First-principles data

HISS gives the CrAsTe (0 0 1) surface in P2_13 (d_slab = 9.4 Å) an ionization potential of 5.53 eV.
r²SCAN predicts that the (11-20) surface of Pb2STe in R3m (8.5 Å film) has an ionization potential of 4.92 eV.
DFT-LDA gives the (001) surface of K2Ag2GeS4 in Fddd (20.7 Å film) an ionization potential of 5.15 eV.
r²SCAN+D3(BJ) predicts that a two-dimensional (2D) nanosheet of Hf3Zr2S5Se5 in Cm (2 layers thick) has an ionization potential of 6.10 eV.
r²SCAN gives the In2Ga3P4As (0 1 0) surface in Cm (d_slab = 8.0 Å) an ionization potential of 5.42 eV.
HSE predicts that the VGaO3 (10-10) surface in P6_3/mmc (d_slab = 10.9 Å) has an ionization potential of 6.02 eV.
GGA-PBEsol gives the Ag2HgGeS2Te2 (1 1 0) surface in Fmm2 (d_slab = 15.0 Å) an ionization potential of 4.92 eV.
HISS gives a (110)-oriented film of Cs2Ga2As2O (approximately 8 Å thick, indexed in the ordered unit cell, with K on the outermost Cs sites) an ionization potential of 3.99 eV.
r²SCAN gives the GaAl4As2Sb3 (1 0 0) surface in I-4m2 (d_slab = 4.2 Å) an ionization potential of 5.21 eV.
HISS gives neutral V(S) (site 5 of 6) in a sheet of Sb3AsS6 (40-atom host supercell) (remark: doubtful) an ionization potential of 5.75 eV.
MS0 predicts that the Li2AcBS4 (1 0 0) surface in I-42m (d_slab = 6.3 Å) has an ionization potential of 6.21 eV.
HISS+SOC predicts that the SrLaCuSe3 (0 1 0) surface in P2_1/m (d_slab = 6.2 Å) has an ionization potential of 5.17 eV.
WC gives the NaRhS2 (10-10) surface in P-3m1 (d_slab = 9.3 Å) an ionization potential of 4.70 eV.
GGA-PBEsol gives the (010) surface of AgCdGaTe3 in Cm (8.9 Å film) an ionization potential of 5.09 eV.
Measurements on CaF2 (Fm-3m) find an ionisation energy of 11.96 eV (printed as work function, counted from valence band top). r²SCAN gives the (311) surface of CaF2 in Fm-3m (16.3 Å film) an ionization potential of 7.67 eV.
HISS+SOC predicts that the (001) surface of SrAgTaS4 in P21/m (7.7 Å film) has an ionization potential of 6.58 eV.
TASK gives the MgPb2SSe2 (0 1 0) surface in Imm2 (d_slab = 11.8 Å) an ionization potential of 4.25 eV.
HSE gives a two-dimensional (2D) nanosheet of ZrSeTe (remark: doubtful) an ionization potential of 5.17 eV.
HSE gives the VOF (1 0 0) surface in P4_12_12 (d_slab = 9.2 Å) an ionization potential of 6.73 eV.
GGA-PBEsol predicts that the MgHg2Zn2Te5 (1 0 0) surface in Imm2 (d_slab = 6.7 Å) has an ionization potential of 4.85 eV.
optB86b-vdW predicts that the antifluorite Rb2O (1 1 0) surface in Fm-3m (d_slab = 19.0 Å) has an ionization potential of 2.44 eV.
WC gives the Ga5PAs3Sb (11-20) surface in R3m (d_slab = 4.0 Å) an ionization potential of 5.19 eV.
TASK predicts that the CsVO3 (0 1 0) surface in Pbcm (d_slab = 6.1 Å) has an ionization potential of 6.14 eV.
HSE gives the Si3C2Ge (1 0 0) surface in Pmn2_1 (d_slab = 6.2 Å) (remark: doubtful: this k-mesh is coarse for a metal) an ionization potential of 5.17 eV.